Formula	Space group	System	Theory	Remark	Result
AlIn$_{5}$As$_{6}$	P3m1	uniaxial [1$\bar{1}$00] strain of -0.75%	PBEsol	-	energy relative to the unstrained cell 0.280 meV/atom; uniaxial stress, positive in tension -0.491 GPa
LaBiAl2O6	R3	+2% biaxial strain in the (0001) plane	PBEsol	-	volume 11.2 Å³/atom
AgAuNi$_{2}$	Fm$\bar{3}$m	-	PBEsol	-	energy of formation 0.18 eV/atom
V$_{2}$YLaO$_{8}$	I$\bar{4}$	-	r2SCAN	-	lowest optical phonon at the zone centre (negative if imaginary) 117.6 cm⁻¹; mean electronic relative permittivity 4.554; long-wavelength refractive index (mean over directions) 2.134; birefringence (extraordinary less ordinary index) -0.080
CoSi$_{2}$	P4/mmm	-	r2SCAN	-	calculated band gap 0.00 eV
Al$_{2}$Ga$_{2}$P$_{3}$Sb	R3m	-	PBEsol	-	elastic constant C44 35.15 GPa; Poisson's ratio (Hill average) 0.268; Vickers hardness (empirical estimate) 5.973 GPa; longitudinal speed of sound in a polycrystal 5.728 km/s; transverse speed of sound in a polycrystal 3.224 km/s; elastic Debye temperature 379.6 K
Y4CSeS2	P2/m	-	HSE06	doubtful: it includes the strain energy of another functional's geometry	energy of formation -1.81 eV/atom
Zn$_{2}$Be$_{2}$STe$_{3}$	P$\bar{4}$m2	-	r2SCAN	without LO-TO splitting	top optical phonon 494 cm-1